DFT results

r2SCAN+D3(BJ) predicts that substitutional Te on the W site (Te(W)) in tungstenite (S₂W) in #194 (site fraction 1/8) has a lattice parameter a of 3.237 angstrom, a cell parameter along the c axis of 12.31 angstrom, an average nearest-neighbor distance at the 6-coordinate dopant site of 2.543 angstrom and an atomic volume change ΔΩ/Ω_0 of 3.557 %.

r²SCAN gives a neutral Zr vacancy (8-fold site) in Zr5Sn3C in P63/mcm (36-atom cell) an avg. 1NN radial relaxation around the defect (+ outward, − inward) of -0.080 angstrom and a maximum displacement of a host atom from its unrelaxed position of 0.093 angstrom.

r2SCAN+D3(BJ) gives a 2D slab of AsITe in #11 (2-layer-thick film) a theoretical smallest valence-to-conduction band gap at the same k-point of 1.185 eV.

HSE predicts that the PuTe₂ (001) surface in #129 (d_slab = 8.7 Å) has a density of states within about 0.2 eV of the Fermi energy of 0.149 states/eV per atom, a degree of spin polarisation around E_F of 22.20 % and a maximum local spin moment of 4.950 μ_B.